Crystal	Space group	Case	Theory	Result
trigonal Hf2Se3Te3Ti	P3m1, no. 156	-	v2-sregTM	density of electronic states g(E) within roughly 0.2 eV on either side of the Fermi level 0.253 states/eV per atom
hexagonal intermetallic Ti4Al3	P6/mmm, no. 191	shear strain of +1.5% between the [1-100] and [0001] directions	HISS	density of electronic states g(E) within roughly 0.2 eV on either side of the Fermi level 0.357 states/eV per atom; E_strained − E_unstrained 1.252 meV atom⁻¹; tangential stress 1.675 GPa
tetragonal Mn3Co4Ge (manganese cobalt germanide)	I4/mmm, no. 139	-	DFT-r2SCAN	density of electronic states g(E) within roughly 0.2 eV on either side of the Fermi level 0.586 states/eV per atom; spin polarization P close to the Fermi level 82.96 %; largest on-site spin moment 3.143 μ_B
monoclinic intermetallic Ir2Rh2Cu	Cm, no. 8	-	DFT (LDA)	density of electronic states g(E) within roughly 0.2 eV on either side of the Fermi level 0.946 states/eV per atom
cubic intermetallic HfFe5	F-43m, no. 216	[110] axis strained uniaxially by +2.4%	DFT-r2SCAN	density of electronic states g(E) within roughly 0.2 eV on either side of the Fermi level 0.367 states/eV per atom; spin polarization P close to the Fermi level -23.89 %; largest on-site spin moment 3.062 μ_B; E_strained − E_unstrained 5.609 meV atom⁻¹; σ (uniaxial, tension positive) 5.507 GPa
tetragonal ZrZn2Si (zirconium zinc silicide)	P4/mmm, no. 123	-	r2SCAN+D3(BJ)-ATM	density of electronic states g(E) within roughly 0.2 eV on either side of the Fermi level 0.246 states/eV per atom; average Fermi velocity 8.494 10⁵ m/s; unscreened plasma energy averaged over polarisation directions 5.945 eV; in-plane Drude plasma frequency 6.237 eV; intraband plasma energy for polarisation parallel to the c axis 5.314 eV; ⟨ρλ⟩ (orientational average) 14.13 10⁻¹⁶ Ω m²
Si4C3Ge	Pmm2	+2% biaxial strain in the (001) plane, other dimensions held	r2SCAN+SOC	density of electronic states g(E) within roughly 0.2 eV on either side of the Fermi level 0.092 states/eV per atom; average in-plane stress (tensile positive) 6.921 GPa
tetragonal intermetallic Ca3Cd2Al	P4/mmm, no. 123	-	BEEF-vdW	density of electronic states g(E) within roughly 0.2 eV on either side of the Fermi level 0.605 states/eV per atom
Ta2NiIrPt2Zn2	C222	-	rev-vdW-DF2	density of electronic states g(E) within roughly 0.2 eV on either side of the Fermi level 0.626 states/eV per atom
rhombohedral ordered Sn0.4Ge0.2Si0.4	R-3m, no. 166	(0001) in-plane biaxial strain of -1.6%	DFT (LDA)	density of electronic states g(E) within roughly 0.2 eV on either side of the Fermi level 0.164 states/eV per atom; E_strained − E_unstrained 5.191 meV atom⁻¹; average in-plane stress (tensile positive) -2.137 GPa
InSn2	C2/m	-	DFT-PBEsol	density of electronic states g(E) within roughly 0.2 eV on either side of the Fermi level 0.514 states/eV per atom; average Fermi velocity 10.91 10⁵ m/s; unscreened plasma energy averaged over polarisation directions 9.806 eV; ⟨ρλ⟩ (orientational average) 7.229 10⁻¹⁶ Ω m²
orthorhombic intermetallic MoAl	Pmma, no. 51	in the unit cell of MoPt	rVV10	density of electronic states g(E) within roughly 0.2 eV on either side of the Fermi level 0.623 states/eV per atom; average Fermi velocity 5.042 10⁵ m/s